With r2SCAN meta-GGA, we obtain for a F–vacancy defect pair (FC–VC) in 4H-SiC (4H polytype, charge -1, on the C site with 4 Si at 1.89 Å) (remark: such values missed their lab check) an initial-state chemical shift of the carbon 1s binding energy for one atom 4.5 Å from the centre of the defect, referenced to the perfect lattice of -0.01 eV.